Simulation summary

Crystal & Space group & Theory & V/N [Å^3/atom] \\
\hline
calcium manganese phosphide CaMn$_{2}$P$_{2}$ & P-3m1 & PET-OMat-S (machine-learned potential) & 17.0 \\
Zr$_{2}$Ta$_{2}$FeCo intermetallic & P42$_{1}$2 & r²SCAN & 16.7 \\